Calculated properties

[transition-state theory on rev-vdW-DF2//r2SCAN+rVV10] α-cristobalite SiO2(101) with 4.9 single silanols per nm², reaction O-Cu(dmap)* + H2O → O-Cu(OH)* + Hdmap (co-reactant's ligand exchange; following O-H* + Cu(dmap)2 → O-Cu(dmap)* + Hdmap; the grafted Cu is bonded to one O and one OH of the surface; dmap = 1-dimethylamino-2-propoxo), 1.63 nm² cell (remark: r2SCAN+rVV10 missed its lab check on barriers; the products lie above the transition state; the reference surface relaxed to a lower form): log10 of the rate in s⁻¹ per unoccupied site for gas-phase reactant at 1 Torr crossing the barrier at 100 °C = -1.2, log10 of the rate in s⁻¹ per unoccupied site for gas-phase reactant at 1 Torr crossing the barrier at 200 °C = -0.5, log10 of the rate in s⁻¹ per unoccupied site for gas-phase reactant at 1 Torr crossing the barrier at 300 °C = -0.1, log10 of the rate in s⁻¹ per unoccupied site for gas-phase reactant at 1 Torr crossing the barrier at 400 °C = 0.2, log10 of the rate constant in s⁻¹ from the adsorbed state at 100 °C = 1.4, log10 of the rate constant in s⁻¹ from the adsorbed state at 200 °C = 3.8